Calculated properties

* AlH2Cl* → AlH2* + Cl* step on Al-terminated D0₂₃-ZrAl3(110): rev-vdW-DF2 (remark: this method missed its lab check) activation barrier from the adsorbed reactant 0.31 eV, energy of the transition state relative to the gas-phase reactant -1.84 eV
* the reaction Ir(acac)(CO)2* → Ir(CH3C(O)CC(CH3)O)(CO)2* + H* on Ir(211) precovered with 7.7 CO per nm², 1.82 nm² cell, acac: acetylacetonate: optB88-vdW//rev-vdW-DF2 (remark: the same calculation in rev-vdW-DF2 missed its lab check on clean surfaces' barriers; an adsorbed state may be short-lived; it may split as it lands; the barrier may be far too high, as the path may not begin at the reactant's lowest pose) activation barrier from the adsorbed reactant 0.76 eV
* the reaction Si3H8* → SiH3SiH2SiH2* + H* on Si-terminated TaSi2(10-12) precovered with 11.8 Si per nm², 1.53 nm² cell: r²SCAN+rVV10//rev-vdW-DF2 (remark: the same calculation in rev-vdW-DF2 missed its lab check on clean surfaces' barriers) activation barrier from the adsorbed reactant 0.47 eV, reverse activation barrier from the separately adsorbed products 1.90 eV, energy of the transition state relative to the gas-phase reactant -0.15 eV
* (CH3)3CNH2* → (CH3)3CNH* + H* over Mo(110) carrying 1.1 PhMe/nm², periodic surface cell of 1.75 square nanometres: RPBE//rev-vdW-DF2 activation barrier from the adsorbed reactant 0.88 eV
* reaction NiCp2* → Ni(Cp)* + (Cp)* on Ni/Si-terminated NiSi(111) precovered with 2.6 H per nm², periodic surface cell of 1.54 square nanometres: rev-vdW-DF2 (remark: this method missed its lab check on clean surfaces' barriers; DFT didn't follow the whole path) activation barrier from the adsorbed reactant 1.55 eV
* the reaction Rh(C2H4)2(Cp)* → Rh(C2H4)2* + (Cp)* on Rh(100): r²SCAN+rVV10//rev-vdW-DF2 (remark: the same calculation in rev-vdW-DF2 missed its lab check; an adsorbate's ring lies on the surface, and has nearly left its metal; the barrier may be too low, as DFT didn't follow the whole path) activation barrier from the adsorbed reactant 0.25 eV
* surface reaction PtI(ads) → Pt(ads) + I(ads) on Pt(111): r²SCAN+rVV10//rev-vdW-DF2 (remark: the same calculation in rev-vdW-DF2 missed its lab check) activation barrier from the adsorbed reactant 0.36 eV
* *HCOOH → *HCOO + *H on PF3*-precovered Ru(0001), 2.9 PF3* nm⁻², periodic surface cell of 1.02 square nanometres: r²SCAN+rVV10//rev-vdW-DF2 (remark: the same calculation in rev-vdW-DF2 missed its lab check on clean surfaces' barriers) activation barrier from the adsorbed reactant 0.36 eV, reverse activation barrier from the separately adsorbed products 1.48 eV, energy of the transition state less that on the clean surface, both relative to the gas -0.08 eV